First-principles data

CoCu(100) surface (C2/m), 16.4 Å film by PET-OMat-S (machine-learned potential) -> surface energy 1.8 J/m²